Computed values

Within HSE06 hybrid DFT, tetragonal ordered Zr2Sn0.25Ge0.75 (I4mm, #107) is found to have an E_form of -0.67 eV atom⁻¹.
Within HSE06 hybrid DFT, monoclinic LaNbSe4 (C2/c, #15) is found to have a theoretical lowest direct bandgap of 0.516 eV.
rhombohedral CdPbF6 (R-3, #148) was studied in HLE17, where its theoretical VBM–CBM gap equals 3.53 eV.
Within DFT-LDA, tetragonal Ta2Pb (I4/mmm, #139) (-3.6% biaxial strain in the (110) plane, other dimensions held) is found to have a wavenumber of the lowest-lying optical phonon at the Brillouin zone centre (negative if imaginary) of 129.1 1/cm.
tetragonal ordered Sn0.125Ge0.875 (I-42m, #121) was studied in DFT-LDA (remark: doubtful: it includes the strain energy of another functional's geometry), where its E_form equals 0.18 eV atom⁻¹.
Within PET-MAD-S 1.6 (machine-learned potential), AuAgIn3Sn (Pmm2) is found to have a K_0 of 57 GPa.
Within MS-PBEl, KTlSeS (Ima2) is found to have a cell volume per atom of 30.1 Å^3/atom.
Within DFT-LDA, rhombohedral Pb5S2Se2Te (R3m, #160) is found to have a cell volume per atom of 26.9 Å^3/atom.
Within optB88-vdW, orthorhombic Rh2AuZn3 (Cmmm, #65) is found to have a theoretical VBM–CBM gap of 0.00 eV.
tetragonal RbKTe (P4/nmm, #129) was studied in GGA-PBEsol, where its wavenumber of the lowest-lying optical phonon at the Brillouin zone centre (negative if imaginary) equals 40.77 1/cm, its average high-frequency dielectric constant equals 3.985 and its direction-averaged n(0) equals 1.996.
Within GGA-PBEsol, orthorhombic Hf2N2S (Immm, #71) (-3.6% uniaxial strain along [010]) (remark: doubtful) is found to have a strain energy E_s of 16.17 meV/atom.
Within optPBE-vdW, orthorhombic In4GaAsSb4 (Imm2, #44) is found to have an E_form of -0.12 eV atom⁻¹.